First-principles data

LiBe4Al (space group F-43m)
functional: r²SCAN
formation enthalpy: -0.05 eV per atom

A15 Nb3Ga (space group Pm-3n)
functional: GGA-PBEsol
formation enthalpy: -0.21 eV per atom

CaVSiO5 (space group P21/c)
functional: r²SCAN+U
formation enthalpy: -3.06 eV per atom

La5Sb4S (space group R-3m)
functional: r²SCAN
formation enthalpy: -1.69 eV per atom

SrPd2Sb2 (space group P4/nmm)
functional: r²SCAN
formation enthalpy: -0.83 eV per atom

monoclinic NiCo2Se4 (space group C2/m)
functional: r²SCAN
formation enthalpy: -0.31 eV per atom

SrAlIO6 (space group P312)
functional: r²SCAN
formation enthalpy: -1.96 eV per atom

Nb4N5 (space group I4/m)
functional: r²SCAN
formation enthalpy: -1.23 eV per atom